Computed values

At the r²SCAN level, a (110) slab of alpha-WB (thickness t = 5.5 Å) shows a surface formation energy of 2.64 J m⁻².
According to PBE+D3(BJ), a (11-20) slab of rhombohedral Al₂AsBi (R3m) (thickness t = 8.5 Å) (remark: doubtful: it includes the strain energy of another functional's geometry) has a surface formation energy of 0.60 J m⁻².
At the MACE-MPA-0 (machine-learned potential) level, the (100) surface of IrO2 (P42/mnm) (9.1 Å film) shows a surface formation energy of 1.73 J m⁻².
According to r²SCAN+rVV10, the (10-10) surface of NiAs-type CrSb (P63/mmc) (10.3 Å film) (remark: doubtful: it includes the strain energy of another functional's geometry) has a surface formation energy of 1.13 J m⁻².
According to PBE, a (010) slab of monoclinic ordered NbAs₀.₅P₀.₅ (Pc) (thickness t = 14.5 Å) has a surface formation energy of 1.86 J m⁻².
At the PET-OMat-S (machine-learned potential) level, a (11-20) slab of rhombohedral YKS₂ (R-3m) (thickness t = 4.1 Å) shows a surface formation energy of 0.47 J m⁻².
According to PBEsol, a (001) slab of rock-salt LaSe (thickness t = 15.3 Å) (remark: doubtful: it includes the strain energy of another functional's geometry) has a surface formation energy of 0.58 J m⁻².
At the PET-OMAD-S (machine-learned potential) level, a (11-20) slab of rhombohedral TiAu₂MgGe₂ (R3m) (thickness t = 8.6 Å) shows a surface formation energy of 1.25 J m⁻².
According to PET-OMAD-S (machine-learned potential), a (11-20) slab of rhombohedral ordered HgSe₀.₄Te₀.₆ (R3m) (thickness t = 6.8 Å) has a surface formation energy of 0.17 J m⁻².
According to r²SCAN, a (110) slab of tetragonal GaZnNi₂ (P4/mmm) (thickness t = 8.1 Å) (remark: doubtful: it includes the strain energy of another functional's geometry) has a surface formation energy of 1.43 J m⁻².
At the PBE+D3(BJ) level, the (010) surface of GeSnO4 (Cmmm) (6.6 Å film) (remark: doubtful: it includes the strain energy of another functional's geometry) shows a surface formation energy of 1.14 J m⁻².
At the PET-OMAD-S (machine-learned potential) level, a (0001) slab of trigonal ZrCu₂P₂ (P-3m1) (thickness t = 12.2 Å) shows a surface formation energy of 0.80 J m⁻².
According to LDA, the (10-10) surface of MnFeTe2 (P-3m1) (14.4 Å film) (remark: doubtful: it includes the strain energy of another functional's geometry) has a surface formation energy of 0.92 J m⁻².
According to PBEsol, the (100) surface of anatase HfO2 (I41/amd) (4.0 Å film) has a surface formation energy of 1.03 J m⁻².
At the PBE level, the (0001) surface of TiW4 (R-3m) (4.6 Å film) shows a surface formation energy of 3.29 J m⁻².
According to PBEsol, a (100) slab of monoclinic Al₄RuOs (C2/m) (thickness t = 16.7 Å) has a surface formation energy of 1.96 J m⁻².
At the PBE+D3 level, a (10-10) slab of hexagonal close-packed Zn (thickness t = 11.4 Å) shows a surface formation energy of 1.07 J m⁻². Experimentally, Zn (P63/mmc) has a mean surface energy of 0.83 J/m² (solid at melting point).
According to RPBE+D3, the (110) surface of β-cristobalite SiO2 (I-42d) (8.8 Å film) (remark: doubtful: it includes the strain energy of another functional's geometry) has a surface formation energy of 1.88 J m⁻². Experimentally, SiO2 (phase not stated) has a mean surface energy of 0.2577 J/m² (powder, filler surface in air, sum of dispersion and polar components, gravimetric wetting measurement).
According to LDA, a (010) slab of orthorhombic ordered NiGe₀.₅Si₀.₅ (Pmc2₁) (thickness t = 11.5 Å) (remark: doubtful: it includes the strain energy of another functional's geometry) has a surface formation energy of 2.44 J m⁻².
According to PET-OMAD-S (machine-learned potential), the (10-10) surface of InAlO3 (P63/mmc) (8.5 Å film) has a surface formation energy of 1.07 J m⁻².
At the PBEsol level, a (110) slab of MoPt2-type Ni₂V (thickness t = 10.2 Å) shows a surface formation energy of 2.56 J m⁻².
At the PET-OMat-S (machine-learned potential) level, a (010) slab of monoclinic CdNiPt₂ (C2/m) (thickness t = 4.1 Å) shows a surface formation energy of 1.50 J m⁻².
At the LDA level, a (311) slab of cubic Al (Fm-3m) (thickness t = 10.9 Å) (remark: doubtful: it includes the strain energy of another functional's geometry) shows a surface formation energy of 1.25 J m⁻². Experiment gives Al (Fm-3m) a mean surface energy of 1.14 J/m² (in ultra high vacuum or helium).
At the PBE level, a (110) slab of tetragonal Ru₂TaTi (P4/mmm) (thickness t = 4.4 Å) shows a surface formation energy of 2.18 J m⁻².